RbYIn2Br6 (space group R3) (on the lattice of RbYIn2Cl6) was studied in r2SCAN+rVV10, where its conduction-band effective mass equals 1.68 m_e.